hfac adsorbed on Ru(0001), hfac: hexafluoroacetylacetonate by RPBE//rev-vdW-DF2 (remark: the same calculation in rev-vdW-DF2 missed its lab check) => energy of formation from H$_2$O(g), CH$_4$(g), HF(g) and H$_2$(g) 11.31 eV
Ni(CH3C(O)CHC(CH2)O)(acac) adsorbed on Ni(111), acac: acetylacetonate by r²SCAN+rVV10//rev-vdW-DF2 (remark: the same calculation in rev-vdW-DF2 missed its lab check; its magnetic state may differ from rev-vdW-DF2's) => E$_{form}$ using solid Ni and CH$_4$, H$_2$O and H$_2$ gases as references 9.46 eV
CHCHCHCHC adsorbed on Al/Rh-terminated RhAl(110) by optB88-vdW//rev-vdW-DF2 (remark: the same calculation in rev-vdW-DF2 missed its lab check) => ΔE$_{form}$ (ref. CH$_4$(g) and H$_2$(g)) 6.42 eV
interstitial H in amorphous In-Zn oxide (In:Zn = 1:3), mean over sites, Fermi level at the conduction band minimum, against ½H2 by DD-PBE0 (remark: a learned potential made the glass; not checked against measurements) => ΔE$_f$ (charge +1) -0.53 eV
SiH3SiH2 adsorbed on Ir(111) precovered with 11.6 F per nm², 1.03 nm² cell by rev-vdW-DF2 (remark: this method missed its lab check on clean surfaces; a bond is so stretched that an adsorbate may be little more than its pieces) => ΔE$_{form}$ (ref. SiH$_4$(g) and H$_2$(g)) -3.31 eV
interstitial O in a non-crystalline In-Ga-Zn mixed oxide (In:Ga:Zn = 2:3:1 by moles of metal), peroxide configuration when the defect charge is 0, one O coordinated to In at 2.16 and 2.26 Å, the other to In at 2.16 and 2.24 Å, Fermi energy at the conduction band edge, relative to ½O$_2$ by r2SCAN (remark: a learned potential made the glass; not checked against measurements, and a related check on crystals missed; one site in one model) => ΔE$_f$ (charge 0) 0.90 eV, ΔE$_f$ (charge -2) -1.51 eV
AlCpCl adsorbed on Al-terminated RuAl(100) by rev-vdW-DF2 (remark: this method missed its lab check) => E$_{form}$ using solid Al and CH$_4$, HCl and H$_2$ gases as references 3.58 eV
interstitial Cl in non-crystalline In$_2$O$_3$, at a site where it rests at charge -1 as a chloride ion, with Cl bonded to In at 2.67 Å, In at 2.73 Å, In at 2.75 Å, In at 2.77 Å, In at 2.90 Å, Fermi level at the conduction band minimum, against ½Cl2 by HSE06 (remark: a learned potential made the glass; not checked against measurements; one site in one model) => ΔE$_f$ (charge -1) -0.04 eV
interstitial hydrogen near the interfaces of SiO$_2$ on the polar basal faces of 4H-SiC, 1.6 Å into the amorphous SiO2 from interface 1, the Si face, (0001), of 4H-SiC against SiO2, bonded to 1 O at charge +1, bonded to 1 Si at charge -1, Fermi level at the VBM of 4H-SiC, against H2 molecules by r2SCAN (remark: one site in one model; its depth differs with its charge; not checked against measurements) => ΔE$_f$, charge state -1 3.60 eV
interstitial F in non-crystalline InGaZnO$_4$, fluoride site at q = -1, bond lengths F–Zn 1.95 and 2.43 Å, F–Ga 2.06 Å, E$_F$ at the CBM, referenced to ½F$_2$ by r2SCAN (remark: a learned potential made the glass; not checked against measurements; one site in one model; includes a lasting rearrangement of the glass) => ΔE$_f$ (charge -1) -3.09 eV
AlBrI adsorbed on Al/Sc-terminated Al3Sc(111) by optB88-vdW//rev-vdW-DF2 (remark: the same calculation in rev-vdW-DF2 missed its lab check) => E$_{form}$ using solid Al and HBr, HI and H$_2$ gases as references -3.58 eV
SiN adsorbed on the Al/Co-terminated CoAl(110) surface by RPBE//rev-vdW-DF2 (remark: the same calculation in rev-vdW-DF2 missed its lab check) => formation energy E$_f$ with respect to gaseous NH$_3$, SiH$_4$ and H$_2$ 0.21 eV